We ran r2SCAN on Ti3Mo2Ga3H (space group P63/mcm) (remark: the magnetic order is undecided) and found that its magnetic moment is 0.1 μB/atom.